ordered In₀.₅Al₀.₅P₀.₅As₀.₅ (R3m, no. 160), neutral indium vacancy, 28-atom cell by GGA-PBE => average outward breathing displacement of the defect's nearest neighbours -0.362 angstrom, maximum change in position of a host atom 0.537 angstrom
Sc3AlN4 (C2/m), neutral N vacancy (next to 1 Al and 5 Sc), 32-atom cell by GGA-PBEsol => average outward breathing displacement of the defect's nearest neighbours 0.075 angstrom, maximum change in position of a host atom 0.106 angstrom
Cu₃Sn (P6₃/mmc, no. 194), neutral tin vacancy, 24-atom cell by r²SCAN => average outward breathing displacement of the defect's nearest neighbours -0.083 angstrom, maximum change in position of a host atom 0.161 angstrom
ordered Sc₀.₂₅In₀.₂₅Al₀.₅N (P3m1, no. 156), neutral scandium vacancy, 32-atom cell by r²SCAN => average outward breathing displacement of the defect's nearest neighbours 0.130 angstrom, maximum change in position of a host atom 0.209 angstrom
KNa₄Ba (P6̄m2, no. 187), neutral antisite sodium on the potassium sublattice, 36-atom cell by GGA-PBEsol => average outward breathing displacement of the defect's nearest neighbours -0.055 angstrom, maximum change in position of a host atom 0.098 angstrom
MoGeSi (I4mm, no. 107), neutral antisite germanium on the molybdenum sublattice, 27-atom cell by GGA-PBE => average outward breathing displacement of the defect's nearest neighbours 0.067 angstrom, maximum change in position of a host atom 0.085 angstrom
Ag2ReTcO8 (I-4), neutral O vacancy (next to 1 Tc), 24-atom cell by r²SCAN => average outward breathing displacement of the defect's nearest neighbours -0.021 angstrom, maximum change in position of a host atom 1.423 angstrom
Mg₂ZnO₃ (Cc, no. 9), neutral oxygen vacancy (site 2 of 3), 36-atom cell by GGA-PBEsol => average outward breathing displacement of the defect's nearest neighbours -0.056 angstrom, maximum change in position of a host atom 0.278 angstrom